Computed values

We ran G0W0@ωB97X-D3(BJ)//ωB97X-D3(BJ) on gaseous Si(NH2)(NMe2)3 (name: aminotris(dimethylamino)silane) and found that its E<sub>B</sub> of occupied level 7 (numbered from the HOMO, degenerate levels grouped) is 14.4 eV, its E<sub>B</sub> of occupied level 8 (numbered from the HOMO, degenerate levels grouped) is 14.8 eV, its E<sub>B</sub> of occupied level 9 (numbered from the HOMO, degenerate levels grouped) is 15.2 eV, its E<sub>B</sub> of occupied level 10 (numbered from the HOMO, degenerate levels grouped) is 15.6 eV, its E<sub>B</sub> of occupied level 11 (numbered from the HOMO, degenerate levels grouped) is 15.8 eV and its E<sub>B</sub> of occupied level 12 (numbered from the HOMO, degenerate levels grouped) is 16.0 eV.